{"formula": "InGaZnO4 (amorphous, quench rate = 270 K/ps)", "case": "12 O atoms (those within 4 Å of the defect) at an O vacancy (charge +2; the missing O was bonded to 1 In, 1 Ga and 1 Zn; nearest metals In at 2.6 Å, Zn at 2.7 Å, Zn at 2.8 Å, Ga at 2.9 Å and In at 3.1 Å)", "xc": "r2SCAN meta-GGA", "remark": "not checked against measurements; a learned potential made the glass; includes a lasting rearrangement of the glass; without the cell's charged background, about 0.2 eV higher per unit of positive charge", "mean O 1s binding energy shift in the initial-state approximation, relative to the same atoms without the defect [eV]": 0.24}